formula & space group & system & functional & result \\
\hline
CaZr₄O₉ & C2/m, #12 & - & HSE & n-type Fermi surface complexity factor N_v*K* from HSE06 1.8; smallest principal electron effective mass (HSE06) 0.55 m_0; smallest HSE06-calculated vertical energy difference between the electron band and the next band near the CB edge 2.3 eV; assured electron complexity factor (HSE06) 1.8; assured electron density-of-states effective mass (HSE06) 1.94 m_0; smallest vertical energy difference, up to 5 eV, between the electron band and the next band near the conduction band edge in HSE06 2.30 eV \\
Y₄CoGa₁₂ & Im3̄m, #229 & - & r²SCAN & V/N 18.2 A^3/atom \\
InS & P6₃/mmc, #194 & - & optB86b-vdW & sliding energy barrier 1.64 meV/Å^2; energy barrier for interlayer sliding at the more resistant gap if two exist 1.64 meV/Å^2 \\
(111) YNiBC surface & P4/nmm, #129 & non-spin-polarized & r²SCAN & work function 3.83 eV \\
TmCoSi & Pnma, #62 & - & r²SCAN & V/N 16.0 A^3/atom \\
ordered ZnSn₀.₅Ge₀.₅N₂ & Pc, #7 & - & r²SCAN & E_form -0.21 eV atom⁻¹ \\
CaFe2(PO4)2 & P21/c & - & r2SCAN+U & magnetic moment 0.00 μB/atom \\
HfTa₅C₅ & C2/m, #12 & dilute solid solution of lanthanum & r²SCAN & lanthanum heat of solution 2.67 eV; heat of solution of lanthanum at its solubility limit 2.67 eV; ΔV_rel(La) 14.0 Å3 \\